Simulation summary

r²SCAN run on rhombohedral PbGeB₂O₆ [R-3], (10-17) surface finished: γ_surf = 0.6 J/m2
r²SCAN run on Sr3(BO3)2 [R-3c], (0001) surface finished: γ_surf = 0.6 J/m2
r2SCAN+rVV10 run on orthorhombic ZrHf₂N₄ [Cmcm] finished: ρ_calc = 10.05 g/cc, decomposition energy ΔE_d (compound minus competing phases) = -9 meV per atom, cohesive energy (E_coh) = 7.44 eV per atom
r2SCAN, of the electrons alone, at long wavelengths run on tetragonal SnIn₂ZnP₄ [I-4] finished: birefringence = 0.006, optical index n = 3.185
r2SCAN with independent particles and HSE06's gap, where absorption reaches 1 per μm run on tetragonal Pb₂OF₂ [P4₂/nmc] (remark: by direct transitions alone, 0.25 eV above the indirect gap) finished: absorption onset (α = 1 μm⁻¹) = 4.09 eV
phonons alone in r2SCAN, at 300 K run on rhombohedral NbScC₂ [R-3m] finished: r2SCAN electron mean free path at 300 K, including any spin-orbit correction = 11.8 nm, r2SCAN electron-phonon resistivity at 300 K, SOC-corrected where applicable = 25.41 μΩ cm
HSE06 with spin-orbit coupling where it matters, at 300 K run on rhombohedral Ga₂BaAs₂O₇ [R32] finished: HSE06 electron DOS mass = 5.07 m_e
r²SCAN run on Al [Fm-3m] finished: enthalpy of formation = 0.0 eV per atom
PBEsol run on trigonal Y₄P₂Cl₃ [P-3m1] finished: logarithmic average phonon frequency ω_log = 14.8 meV, clean-limit London penetration depth = 68 nm, ξ_clean = 745 nm, relative width of the superconducting gap distribution on the Fermi surface = 93 %, λ_ep⟨(ħω)²⟩ = 165 meV²
r²SCAN run on tetragonal Sc₄AsSe₃ [I4/mmm] finished: shear elastic modulus = 52 GPa, modulus of elasticity in tension = 130 GPa
r²SCAN run on orthorhombic VTaB₃ [Cmcm] finished: bulk elastic modulus = 293 GPa
r2SCAN+U with independent particles and r2SCAN+U's gap, where absorption reaches 1 per μm run on orthorhombic gadolinium tungstate [Pbcn] (remark: by direct transitions alone, 0.05 eV above the indirect gap) finished: absorption onset (α = 1 μm⁻¹) = 5.21 eV
linear response in r2SCAN run on orthorhombic TiZrC [Imma] finished: e-ph coupling parameter λ from the r²SCAN meta-GGA = 0.16
r²SCAN run on MoRu3 [P63/mmc] finished: relative width of the superconducting gap distribution on the Fermi surface in r2SCAN, with any spin-orbit coupling correction = 44 %, r2SCAN London penetration depth λ_L in the clean limit, including any SOC correction = 43 nm, clean-limit coherence length (r2SCAN, with any SOC correction) = 42 nm, λ_ep⟨(ħω)²⟩ in r²SCAN, including any correction for spin–orbit coupling = 349 meV², logarithmic moment ω_log of the Eliashberg spectral function at the r2SCAN level, after any spin-orbit correction = 20.3 meV, depairing critical current density in the clean limit = 130 MA/cm²
HSE06 run on Bi2SeS2 [Pnma] finished: enthalpy of formation = -0.4 eV per atom
r²SCAN run on W2Si [I4/mcm] finished: enthalpy of formation = -0.1 eV per atom
r²SCAN run on monoclinic Al₂Si₂O₇ [P2₁/c] finished: bulk elastic modulus = 150 GPa
r2SCAN+rVV10, from the Fermi surface run on trigonal Bi₃Sr₉N₂ [P-3m1] finished: directionally averaged Drude plasma energy = 2.06 eV
HSEsol run on trigonal MgBaO₂ [P3₁21] finished: enthalpy of formation = -2.7 eV per atom
r²SCAN run on tetragonal Zn₄OsSc₅ [P4/mmm], (105) surface finished: γ_surf = 1.6 J/m2
Boltzmann equation in r2SCAN run on m-lanthanum orthovanadate, temperature: 300 finished: isotropic average of the lattice thermal conductivity at 300 K at the r2SCAN level = 2.21 W/(m·K), lattice thermal conductivity along the least conductive direction at 300 K (BTE, r2SCAN) = 1.94 W/(m·K), ratio of κ_L in the most conductive direction to that in the least conductive at 300 K (Boltzmann transport, r²SCAN) = 1.32, average frequency-normalised phonon linewidth at 300 K (Boltzmann transport, r2SCAN) = 3.07 %, r2SCAN BTE coherent share of κ_lat at 300 K = 19.43 %
r²SCAN run on hexagonal ZnPdSm [P-62m], (10-10) surface finished: γ_surf = 1.2 J/m2
HSE06 run on monoclinic Tl₄SiS₄ [Cc] finished: calculated direct band gap = 2.98 eV, calculated band gap with SOC = 2.45 eV, ρ_calc = 5.98 g/cc, decomposition energy ΔE_d (compound minus competing phases) = -25 meV per atom; vs expt.: Tl4SiS4 (monoclinic): density 6.59 g/cm³ (calculated from lattice parameters, X-ray); Tl4SiS4 (phase not stated): band gap 2.2 eV
r²SCAN run on cubic strontium zirconium trioxide, (110) surface finished: E_vac − E_VBM = 6.0 eV
HSE06 run on monoclinic BiAsTe₃ [P2₁/m] finished: calculated direct band gap = 1.13 eV
r²SCAN run on Nb5Al [Cmmm] finished: shear elastic modulus = 51 GPa, modulus of elasticity in tension = 139 GPa
r2SCAN+U run on stoiberite (V₂Cu₅O₁₀) finished: maximum on-site magnetic moment = 0.70 Bohr magnetons, saturation magnetisation μ_0M_s = 0.00 T, energy by which FM order is favored over the best competing order = -9 meV per magnetic atom
r²SCAN run on trigonal Ca₆N₃I₂Cl [P-3m1] finished: enthalpy of formation = -1.5 eV per atom
HSE06 run on tetragonal SnCs₂Te₅ [I4/mcm] finished: calculated electronic band gap = 1.2 eV
r2SCAN+rVV10 run on In2SnS [I-42d], (111) surface finished: γ_surf = 0.6 J/m2
r²SCAN run on cubic Pb₇Cd [Fm-3m] finished: V/N = 30 Å³/atom
r2SCAN+rVV10 run on monoclinic SnCdAg₂Se₃S [Pc] finished: enthalpy of formation = -0.4 eV per atom